DFT results

formula; space group; functional; average distance from the N site to its 4 nearest neighbors [Å]
Al₂As₂Ga₂InN₃; Cm; DFT-r2SCAN; 2.055